Relaxed structures from a DFT study of SiCl2I2 adsorbed on Si-terminated HfSi(210) (axes b < c < a)

They can include metastable forms and reference structures, such as a clean host or a free molecule. Learned potentials proposed many of the starting structures, and made any amorphous part.

A slab (Cl2Hf24I2Si25), relaxed in rev-vdW-DF2 with the first 20 atoms held:
53
Lattice="11.48 0 0 -4.7718 9.3161 0 0 0 25" pbc="T T F"
Si 0.788 1.233 6
Si 4.815 4.577 6
Si -1.598 5.891 6
Si 2.429 9.235 6
Hf 9.566 1.217 6.156
Hf 3.223 2.393 6.156
Hf 7.18 5.875 6.156
Hf 0.837 7.051 6.156
Hf 6.514 2.595 6.669
Hf 0.172 3.771 6.669
Hf 4.129 7.253 6.669
Hf -2.214 8.428 6.669
Si 4.923 0.411 6.825
Si 8.95 3.754 6.825
Si 2.537 5.069 6.825
Si 6.564 8.412 6.825
Si 2.329 3.303 8.543
Si 7.395 4.618 8.543
Si -0.057 7.961 8.543
Si 5.009 9.276 8.543
Hf 4.687 4.614 8.746
Hf -1.645 5.778 8.746
Hf 2.307 9.271 8.722
Hf 0.727 1.113 8.769
Hf 4.021 1.327 9.213
Hf 9.191 2.488 9.234
Hf 1.653 6.003 9.206
Hf 6.79 7.137 9.247
Si 0.08 3.775 9.348
Si -2.327 8.421 9.347
Si 6.47 2.504 9.372
Si 4.085 7.177 9.406
Si 5.012 3.269 11.211
Hf 7.36 4.58 11.18
Hf -0.157 8.005 11.151
Si 2.546 7.958 11.184
Hf 4.977 9.214 11.244
Hf 2.254 3.362 11.278
Si -2.553 6.764 11.343
Si -0.136 2.114 11.411
Hf 1.582 0.093 11.627
Hf -0.795 4.792 11.599
Hf 6.791 1.204 11.726
Hf 4.293 5.855 11.817
Si 9.052 2.7 11.937
Si 4.032 1.162 12.007
Si 1.53 5.942 11.99
Si 6.63 7.203 12.078
I 8.513 0.368 14.07
I 3.469 3.846 14.065
Si 3.715 6.897 14.285
Cl 1.901 6.891 15.366
Cl 5.166 6.815 15.804

A slab (Cl2Hf24I2Si25), relaxed in rev-vdW-DF2 with the first 20 atoms held:
53
Lattice="11.48 0 0 -4.7718 9.3161 0 0 0 25" pbc="T T F"
Si 0.788 1.233 6
Si 4.815 4.577 6
Si -1.598 5.891 6
Si 2.429 9.235 6
Hf 9.566 1.217 6.156
Hf 3.223 2.393 6.156
Hf 7.18 5.875 6.156
Hf 0.837 7.051 6.156
Hf 6.514 2.595 6.669
Hf 0.172 3.771 6.669
Hf 4.129 7.253 6.669
Hf -2.214 8.428 6.669
Si 4.923 0.411 6.825
Si 8.95 3.754 6.825
Si 2.537 5.069 6.825
Si 6.564 8.412 6.825
Si 2.329 3.303 8.543
Si 7.395 4.618 8.543
Si -0.057 7.961 8.543
Si 5.009 9.276 8.543
Hf 4.686 4.617 8.743
Hf -1.639 5.767 8.746
Hf 0.744 1.109 8.755
Hf 2.307 9.271 8.751
Hf 4.033 1.343 9.232
Hf 9.185 2.485 9.233
Hf 1.645 5.998 9.24
Hf 6.794 7.139 9.23
Si -2.305 8.422 9.339
Si 6.456 2.527 9.351
Si 0.087 3.772 9.392
Si 4.067 7.183 9.386
Hf 7.394 4.533 11.177
Hf -0.125 7.999 11.164
Hf 4.995 9.199 11.175
Si -0.157 2.084 11.324
Si 4.961 3.325 11.325
Hf 2.237 3.355 11.305
Si -2.529 6.756 11.287
Si 2.581 7.981 11.357
Hf 1.603 0.101 11.618
Hf 6.74 1.237 11.617
Hf -0.843 4.755 11.746
Hf 4.411 5.915 11.739
Si 4.031 1.167 12.009
Si 9.028 2.501 12.017
Si 6.715 7.232 12.022
Si 1.594 5.916 12.133
Cl 2.183 3.147 14.034
I -1.082 4.884 14.566
I 4.528 5.927 14.589
Si 1.793 5.255 14.655
Cl 1.775 5.105 16.774

A slab (Cl2Hf24I2Si25), relaxed in rev-vdW-DF2 with the first 20 atoms held:
53
Lattice="11.48 0 0 -4.7718 9.3161 0 0 0 25" pbc="T T F"
Si 0.788 1.233 6
Si 4.815 4.577 6
Si -1.598 5.891 6
Si 2.429 9.235 6
Hf 9.566 1.217 6.156
Hf 3.223 2.393 6.156
Hf 7.18 5.875 6.156
Hf 0.837 7.051 6.156
Hf 6.514 2.595 6.669
Hf 0.172 3.771 6.669
Hf 4.129 7.253 6.669
Hf -2.214 8.428 6.669
Si 4.923 0.411 6.825
Si 8.95 3.754 6.825
Si 2.537 5.069 6.825
Si 6.564 8.412 6.825
Si 2.329 3.303 8.543
Si 7.395 4.618 8.543
Si -0.057 7.961 8.543
Si 5.009 9.276 8.543
Hf -1.629 5.763 8.733
Hf 2.306 9.273 8.74
Hf 0.738 1.119 8.761
Hf 4.697 4.595 8.757
Hf 4.039 1.346 9.237
Hf 1.648 5.992 9.242
Hf 6.788 7.143 9.206
Hf 9.186 2.482 9.254
Si -2.31 8.432 9.323
Si 6.47 2.505 9.418
Si 0.082 3.777 9.401
Si 4.08 7.169 9.363
Si -2.592 6.738 11.135
Hf 2.269 3.332 11.188
Hf 7.386 4.52 11.191
Hf -0.18 7.978 11.209
Si 2.579 7.96 11.189
Hf 5.018 9.2 11.167
Si -0.133 2.097 11.374
Si 4.981 3.31 11.368
Hf 1.602 0.089 11.625
Hf -0.812 4.8 11.744
Hf 4.417 5.913 11.716
Hf 6.757 1.147 11.822
Si 3.975 1.209 12.04
Si 6.729 7.216 12.018
Si 9.059 2.539 12.065
Si 1.683 5.837 12.073
I -1.022 6.813 13.994
Cl 6.927 0.008 14.237
Cl 4.302 6.542 14.222
Si 2.022 6.968 14.319
I 1.824 6.524 16.8

A slab (Cl2Hf24I2Si25), relaxed in rev-vdW-DF2 with the first 20 atoms held:
53
Lattice="11.48 0 0 -4.7718 9.3161 0 0 0 25" pbc="T T F"
Si 0.788 1.233 6
Si 4.815 4.577 6
Si -1.598 5.891 6
Si 2.429 9.235 6
Hf 9.566 1.217 6.156
Hf 3.223 2.393 6.156
Hf 7.18 5.875 6.156
Hf 0.837 7.051 6.156
Hf 6.514 2.595 6.669
Hf 0.172 3.771 6.669
Hf 4.129 7.253 6.669
Hf -2.214 8.428 6.669
Si 4.923 0.411 6.825
Si 8.95 3.754 6.825
Si 2.537 5.069 6.825
Si 6.564 8.412 6.825
Si 2.329 3.303 8.543
Si 7.395 4.618 8.543
Si -0.057 7.961 8.543
Si 5.009 9.276 8.543
Hf 4.69 4.616 8.739
Hf -1.636 5.77 8.747
Hf 0.737 1.119 8.763
Hf 2.311 9.266 8.756
Hf 4.027 1.348 9.229
Hf 9.187 2.484 9.239
Hf 1.646 6.005 9.228
Hf 6.797 7.139 9.238
Si 6.462 2.523 9.341
Si 0.079 3.773 9.393
Si 4.09 7.175 9.424
Si -2.31 8.432 9.366
Hf 2.254 3.362 11.179
Hf 7.413 4.513 11.161
Si -2.514 6.758 11.242
Hf -0.11 8.023 11.165
Hf 5.023 9.19 11.197
Si 4.976 3.329 11.289
Si -0.129 2.098 11.363
Si 2.595 7.988 11.362
Hf 6.759 1.246 11.614
Hf 1.63 0.129 11.713
Hf -0.83 4.781 11.769
Hf 4.334 5.859 11.892
Si 4.046 1.242 12.022
Si 9.057 2.498 12.027
Si 1.569 5.894 12.009
Si 6.716 7.189 12.116
Cl 4.406 5.55 14.248
Si 7.611 6.928 14.499
I -1.595 5.438 14.574
I 1.795 0.091 14.655
Cl 6.87 6.607 16.434

A slab (Cl2Hf24I2Si25), relaxed in rev-vdW-DF2 with the first 20 atoms held:
53
Lattice="11.48 0 0 -4.7718 9.3161 0 0 0 25" pbc="T T F"
Si 0.788 1.233 6
Si 4.815 4.577 6
Si -1.598 5.891 6
Si 2.429 9.235 6
Hf 9.566 1.217 6.156
Hf 3.223 2.393 6.156
Hf 7.18 5.875 6.156
Hf 0.837 7.051 6.156
Hf 6.514 2.595 6.669
Hf 0.172 3.771 6.669
Hf 4.129 7.253 6.669
Hf -2.214 8.428 6.669
Si 4.923 0.411 6.825
Si 8.95 3.754 6.825
Si 2.537 5.069 6.825
Si 6.564 8.412 6.825
Si 2.329 3.303 8.543
Si 7.395 4.618 8.543
Si -0.057 7.961 8.543
Si 5.009 9.276 8.543
Hf 0.743 1.116 8.747
Hf 4.698 4.622 8.739
Hf -1.647 5.779 8.762
Hf 2.307 9.265 8.751
Hf 4.031 1.346 9.217
Hf 9.185 2.481 9.238
Hf 1.649 6.009 9.234
Hf 6.799 7.141 9.242
Si 0.077 3.772 9.34
Si 6.467 2.519 9.377
Si 4.081 7.181 9.409
Si -2.309 8.442 9.401
Si 4.971 3.322 11.233
Hf 2.251 3.373 11.163
Hf 7.403 4.548 11.173
Hf -0.127 8.029 11.181
Hf 5.011 9.2 11.193
Si -0.133 2.102 11.299
Si -2.518 6.759 11.355
Si 2.588 7.994 11.363
Hf -0.785 4.766 11.618
Hf 1.567 0.106 11.807
Hf 6.771 1.262 11.763
Hf 4.361 5.848 11.794
Si 9.103 2.561 12.03
Si 1.574 5.901 12.03
Si 6.667 7.176 12.028
Si 3.996 1.259 12.068
Cl 6.64 1.572 14.296
I 1.491 0.499 14.588
Si 4.332 2.002 14.591
I 4.426 4.81 14.557
Cl 4.422 1.722 16.683
